{"formula": "thorium monosilicide", "sg": "P63/mmc", "xc": "r²SCAN", "density of states N(E) averaged over approximately E_F ± 0.4 eV [states/eV per atom]": 0.409}